Computed values

With r²SCAN, we obtain for Si (Fd-3m) with B on 0.463% of the Si sites (2.3×10²⁰ cm⁻³) (periodic array of neutral dopants, at the undoped r2SCAN lattice, no spin-orbit coupling) (remark: the same calculation in HSE06 missed its lab check) a rigid-band optical mass of the undoped host at the same hole density of 0.333 m0 and a rigid-band unscreened plasma energy of the pristine host at equal hole density of 0.975 eV.
Calculations on 2H-MoS2:Ta (P63/mmc, 12.5% Mo-site substitution, [Ta] = 2.3×10²¹ cm⁻³) (bulk layered crystal, periodic array of neutral dopants, at the undoped r2SCAN+rVV10 lattice, no spin-orbit coupling) with r2SCAN on r2SCAN+rVV10 geometries (remark: the same calculation in HSE06 missed its lab check) yield a rigid-band optical mass of the undoped host at the same hole density of 0.963 m0 and a rigid-band unscreened plasma energy of the pristine host at equal hole density of 1.82 eV.
Calculations on 2H-MoS2:V (P63/mmc, 12.5% Mo-site substitution, [V] = 2.3×10²¹ cm⁻³) (bulk layered crystal, periodic array of neutral dopants, at the undoped r2SCAN+rVV10 lattice, no spin-orbit coupling) with r2SCAN on r2SCAN+rVV10 geometries (remark: the same calculation in HSE06 missed its lab check) yield a rigid-band optical mass of the undoped host at the same hole density of 0.963 m0 and a rigid-band unscreened plasma energy of the pristine host at equal hole density of 1.82 eV.
With TASK on r2SCAN geometries, we obtain for 4H-SiC (P63mc) with Ga on 0.781% of the Si sites (3.8×10²⁰ cm⁻³) (periodic array of neutral dopants, site beside 4 C (hexagonal), at the undoped r2SCAN lattice, site symmetry 3m, no spin-orbit coupling) (remark: the same calculation in HSE06 missed its lab check; another form is close in energy, and other methods may prefer it) a rigid-band optical mass of the undoped host at the same hole density of 1.13 m0 and a rigid-band unscreened plasma energy of the pristine host at equal hole density of 0.678 eV.
With LAK on r2SCAN geometries, we obtain for Ga-doped SiGe (F-43m, 6.25% of Ge sites substituted, 1.5×10²¹ cm⁻³) (ordered alloy, periodic array of neutral dopants, at the undoped r2SCAN lattice, no spin-orbit coupling) (remark: the same calculation in HSE06 missed its lab check) a rigid-band optical mass of the undoped host at the same hole density of 0.363 m0 and a rigid-band unscreened plasma energy of the pristine host at equal hole density of 2.36 eV.
With LAK on r2SCAN geometries, we obtain for Ga-doped SiGe (F-43m, 8.7×10²⁰ cm⁻³, 3.7% of Si sites substituted) (ordered alloy, periodic array of neutral dopants, at the undoped r2SCAN lattice, no spin-orbit coupling) (remark: the same calculation in HSE06 missed its lab check) a rigid-band optical mass of the undoped host at the same hole density of 0.342 m0 and a rigid-band unscreened plasma energy of the pristine host at equal hole density of 1.87 eV.
Calculations on B-substituted 4H-SiC (P63mc, 2.08% of Si atoms replaced, dopant density 1.0×10²¹ cm⁻³) (periodic array of neutral dopants, site beside 4 C (hexagonal), at the undoped r2SCAN lattice, site symmetry 3m, no spin-orbit coupling) with TASK on r2SCAN geometries (remark: the same calculation in HSE06 missed its lab check; another form is close in energy, and other methods may prefer it) yield a rigid-band optical mass of the undoped host at the same hole density of 1.02 m0 and a rigid-band unscreened plasma energy of the pristine host at equal hole density of 1.17 eV.
Calculations on Sb-doped SiGe (F-43m, 6.25% of Si sites substituted, 1.5×10²¹ cm⁻³) (ordered alloy, periodic array of neutral dopants, at the undoped r2SCAN lattice, no spin-orbit coupling) with LAK on r2SCAN geometries (remark: the same calculation in HSE06 missed its lab check) yield a m*_opt (undoped host, rigid bands, same electron concentration) of 0.406 m0 and a bare plasma energy for the same number of electrons in the rigid bands of the undoped host of 2.23 eV.
With TASK on r2SCAN geometries, we obtain for 3C-SiC (F-43m) with P on 3.12% of the Si sites (1.5×10²¹ cm⁻³) (periodic array of neutral dopants, at the undoped r2SCAN lattice, no spin-orbit coupling) (remark: the same calculation in HSE06 missed its lab check) a m*_opt (undoped host, rigid bands, same electron concentration) of 0.348 m0 and a bare plasma energy for the same number of electrons in the rigid bands of the undoped host of 2.45 eV.
Calculations on 2H-MoS2 (P63/mmc) substitutionally doped with niobium to 7.7×10²⁰ cm⁻³ (4.17% of the molybdenum sites) (bulk layered crystal, periodic array of neutral dopants, at the undoped r2SCAN+rVV10 lattice, no spin-orbit coupling) with HSE06 on r2SCAN+rVV10 geometries (remark: this method missed its lab check) yield a rigid-band optical mass of the undoped host at the same hole density of 0.802 m0 and a rigid-band unscreened plasma energy of the pristine host at equal hole density of 1.15 eV.
Calculations on heavily doped Si (Fd-3m) with As substituting for 0.781% of the host atoms (3.9×10²⁰ cm⁻³) (periodic array of neutral dopants, at the undoped r2SCAN lattice, no spin-orbit coupling) with LAK on r2SCAN geometries (remark: the same calculation in HSE06 missed its lab check) yield a m*_opt (undoped host, rigid bands, same electron concentration) of 0.341 m0 and a bare plasma energy for the same number of electrons in the rigid bands of the undoped host of 1.25 eV.
Calculations on zinc-blende SiC (3C, F-43m) containing 4.5×10²⁰ Bi atoms/cm³ in place of 0.926% of the Si atoms (periodic array of neutral dopants, at the undoped r2SCAN lattice, no spin-orbit coupling) with TASK on r2SCAN geometries (remark: the same calculation in HSE06 missed its lab check) yield a m*_opt (undoped host, rigid bands, same electron concentration) of 0.308 m0 and a bare plasma energy for the same number of electrons in the rigid bands of the undoped host of 1.42 eV.
Calculations on 2H-MoSe2 (P63/mmc) substitutionally doped with chlorine to 6.7×10²⁰ cm⁻³ (2.08% of the selenium sites) (bulk layered crystal, periodic array of neutral dopants, at the undoped r2SCAN+rVV10 lattice, no spin-orbit coupling) with LAK on r2SCAN+rVV10 geometries (remark: the same calculation in HSE06 missed its lab check) yield a m*_opt (undoped host, rigid bands, same electron concentration) of 0.682 m0 and a bare plasma energy for the same number of electrons in the rigid bands of the undoped host of 1.17 eV.
Calculations on cubic SiC (3C, F-43m) with 3.12% of the carbon atoms replaced by nitrogen (1.5×10²¹ cm⁻³) (periodic array of neutral dopants, at the undoped r2SCAN lattice, no spin-orbit coupling) with LAK on r2SCAN geometries (remark: the same calculation in HSE06 missed its lab check) yield a m*_opt (undoped host, rigid bands, same electron concentration) of 0.379 m0 and a bare plasma energy for the same number of electrons in the rigid bands of the undoped host of 2.34 eV.
With r²SCAN, we obtain for 4H-SiC (P63mc) with B on 0.781% of the Si sites (3.8×10²⁰ cm⁻³) (periodic array of neutral dopants, site beside 4 C (hexagonal), at the undoped r2SCAN lattice, site symmetry 3m, no spin-orbit coupling) (remark: the same calculation in HSE06 missed its lab check; another form is close in energy, and other methods may prefer it) a rigid-band optical mass of the undoped host at the same hole density of 1.19 m0 and a rigid-band unscreened plasma energy of the pristine host at equal hole density of 0.663 eV.
With TASK on r2SCAN geometries, we obtain for SiGe (F-43m) with Al on 3.12% of the Ge sites (7.3×10²⁰ cm⁻³) (ordered alloy, periodic array of neutral dopants, at the undoped r2SCAN lattice, no spin-orbit coupling) (remark: the same calculation in HSE06 missed its lab check) a rigid-band optical mass of the undoped host at the same hole density of 0.293 m0 and a rigid-band unscreened plasma energy of the pristine host at equal hole density of 1.86 eV.
With TASK on r2SCAN geometries, we obtain for the P-4m2 phase of Si3Ge with arsenic substituted for 0.694% of its silicon atoms (2.5×10²⁰ dopants per cm³) (ordered alloy, periodic array of neutral dopants, site beside 2 Si and 2 Ge, at the undoped r2SCAN lattice, site symmetry mm2, no spin-orbit coupling) (remark: the same calculation in HSE06 missed its lab check; another form is close in energy, and other methods may prefer it; the sampled k-points may miss some valleys) an optical effective mass for the same electron doping modelled by a uniform neutralising background instead of dopants of 0.446 m0 and a bare free-carrier plasmon energy of the impurity-free host with the same number of added electrons in jellium of 0.881 eV.
Calculations on cubic SiC (3C, F-43m) with 3.7% of the carbon atoms replaced by arsenic (1.8×10²¹ cm⁻³) (periodic array of neutral dopants, at the undoped r2SCAN lattice, no spin-orbit coupling) with TASK on r2SCAN geometries (remark: the same calculation in HSE06 missed its lab check) yield a m*_opt (undoped host, rigid bands, same electron concentration) of 0.356 m0 and a bare plasma energy for the same number of electrons in the rigid bands of the undoped host of 2.63 eV.
Calculations on cubic SiC (3C, F-43m) with 6.25% of the silicon atoms replaced by phosphorus (3.0×10²¹ cm⁻³) (periodic array of neutral dopants, at the undoped r2SCAN lattice, no spin-orbit coupling) with r²SCAN (remark: the same calculation in HSE06 missed its lab check) yield a m*_opt (undoped host, rigid bands, same electron concentration) of 0.413 m0 and a bare plasma energy for the same number of electrons in the rigid bands of the undoped host of 3.18 eV.
Calculations on 2H-MoS2 (P63/mmc) with As on 6.25% of the S sites (2.3×10²¹ cm⁻³) (bulk layered crystal, periodic array of neutral dopants, at the undoped r2SCAN+rVV10 lattice, no spin-orbit coupling) with TASK on r2SCAN+rVV10 geometries (remark: the same calculation in HSE06 missed its lab check) yield an optical mass m_opt with the acceptors replaced by host atoms and jellium at the same hole count of 0.946 m0 and a bare plasma energy of the undoped host with the same number of holes in jellium of 1.83 eV.
Calculations on heavily arsenic-doped Si3Ge (P-4m2) with 12.5% germanium-site substitution (1.5×10²¹ cm⁻³) (ordered alloy, periodic array of neutral dopants, at the undoped r2SCAN lattice, no spin-orbit coupling) with LAK on r2SCAN geometries (remark: the same calculation in HSE06 missed its lab check) yield a m*_opt (undoped host, rigid bands, same electron concentration) of 0.473 m0 and a bare plasma energy for the same number of electrons in the rigid bands of the undoped host of 2.10 eV.
With TASK on r2SCAN geometries, we obtain for zinc-blende SiC (3C, F-43m) containing 7.6×10²⁰ Te atoms/cm³ in place of 1.56% of the C atoms (periodic array of neutral dopants, at the undoped r2SCAN lattice, no spin-orbit coupling) (remark: the same calculation in HSE06 missed its lab check) a m*_opt (undoped host, rigid bands, same electron concentration) of 0.348 m0 and a bare plasma energy for the same number of electrons in the rigid bands of the undoped host of 2.45 eV.
Calculations on 2H-MoSe2 (P63/mmc) with V on 2% of the Mo sites (3.2×10²⁰ cm⁻³) (bulk layered crystal, periodic array of neutral dopants, at the undoped r2SCAN+rVV10 lattice, no spin-orbit coupling) with r2SCAN on r2SCAN+rVV10 geometries (remark: the same calculation in HSE06 missed its lab check) yield a rigid-band optical mass of the undoped host at the same hole density of 0.960 m0 and a rigid-band unscreened plasma energy of the pristine host at equal hole density of 0.681 eV.
Calculations on Si3Ge (P-4m2) with Bi on 2.08% of the Si sites (7.5×10²⁰ cm⁻³) (ordered alloy, periodic array of neutral dopants, site beside 2 Si and 2 Ge, at the undoped r2SCAN lattice, site symmetry mm2, no spin-orbit coupling) with LAK on r2SCAN geometries (remark: the same calculation in HSE06 missed its lab check; another form is close in energy, and other methods may prefer it; the sampled k-points may miss some valleys) yield an optical effective mass for the same electron doping modelled by a uniform neutralising background instead of dopants of 0.456 m0 and a bare free-carrier plasmon energy of the impurity-free host with the same number of added electrons in jellium of 1.51 eV.
With HSE06 on r2SCAN geometries, we obtain for Si3Ge in the P-4m2 structure with 3.12% substitution of Ge by P (dopant density 3.8×10²⁰ cm⁻³) (ordered alloy, periodic array of neutral dopants, at the undoped r2SCAN lattice, no spin-orbit coupling) (remark: this method missed its lab check) a m*_opt (undoped host, rigid bands, same electron concentration) of 0.422 m0 and a bare plasma energy for the same number of electrons in the rigid bands of the undoped host of 1.11 eV.
Calculations on cubic SiC (3C, F-43m) with 3.12% of the carbon atoms replaced by antimony (1.5×10²¹ cm⁻³) (periodic array of neutral dopants, at the undoped r2SCAN lattice, no spin-orbit coupling) with TASK on r2SCAN geometries (remark: the same calculation in HSE06 missed its lab check) yield a m*_opt (undoped host, rigid bands, same electron concentration) of 0.348 m0 and a bare plasma energy for the same number of electrons in the rigid bands of the undoped host of 2.45 eV.
Calculations on 2H-MoS2 (P63/mmc) substitutionally doped with vanadium to 7.7×10²⁰ cm⁻³ (4.17% of the molybdenum sites) (bulk layered crystal, periodic array of neutral dopants, at the undoped r2SCAN+rVV10 lattice, no spin-orbit coupling) with LAK on r2SCAN+rVV10 geometries (remark: the same calculation in HSE06 missed its lab check) yield a rigid-band optical mass of the undoped host at the same hole density of 0.853 m0 and a rigid-band unscreened plasma energy of the pristine host at equal hole density of 1.11 eV.
Calculations on Si (Fd-3m) with In on 1.85% of the Si sites (9.2×10²⁰ cm⁻³) (periodic array of neutral dopants, at the undoped r2SCAN lattice, no spin-orbit coupling) with r²SCAN (remark: the same calculation in HSE06 missed its lab check) yield a rigid-band optical mass of the undoped host at the same hole density of 0.372 m0 and a rigid-band unscreened plasma energy of the pristine host at equal hole density of 1.85 eV.
Calculations on 4H-SiC (P63mc) with N on 1.56% of the C sites (7.6×10²⁰ cm⁻³) (periodic array of neutral dopants, site beside 4 Si (quasi-cubic), at the undoped r2SCAN lattice, site symmetry 3m, no spin-orbit coupling) with r²SCAN (remark: the same calculation in HSE06 missed its lab check; another form is close in energy, and other methods may prefer it) yield a m*_opt (undoped host, rigid bands, same electron concentration) of 0.420 m0 and a bare plasma energy for the same number of electrons in the rigid bands of the undoped host of 1.57 eV.
Calculations on cubic SiC (3C, F-43m) with 3.12% of the silicon atoms replaced by boron (1.5×10²¹ cm⁻³) (periodic array of neutral dopants, at the undoped r2SCAN lattice, no spin-orbit coupling) with r²SCAN (remark: the same calculation in HSE06 missed its lab check) yield a rigid-band optical mass of the undoped host at the same hole density of 0.711 m0 and a rigid-band unscreened plasma energy of the pristine host at equal hole density of 1.71 eV.
With LAK on r2SCAN geometries, we obtain for 3C-SiC (F-43m) with Te on 6.25% of the Si sites (3.0×10²¹ cm⁻³) (periodic array of neutral dopants, at the undoped r2SCAN lattice, no spin-orbit coupling) (remark: the same calculation in HSE06 missed its lab check) a m*_opt (undoped host, rigid bands, same electron concentration) of 0.470 m0 and a bare plasma energy for the same number of electrons in the rigid bands of the undoped host of 4.21 eV.
Calculations on 2H-WSe2 (P63/mmc) substitutionally doped with niobium to 6.7×10²⁰ cm⁻³ (4.17% of the tungsten sites) (bulk layered crystal, periodic array of neutral dopants, at the undoped r2SCAN+rVV10 lattice, no spin-orbit coupling) with r2SCAN on r2SCAN+rVV10 geometries (remark: the same calculation in HSE06 missed its lab check; the sampled k-points may miss some valleys) yield an optical mass m_opt with the acceptors replaced by host atoms and jellium at the same hole count of 0.860 m0 and a bare plasma energy of the undoped host with the same number of holes in jellium of 1.04 eV.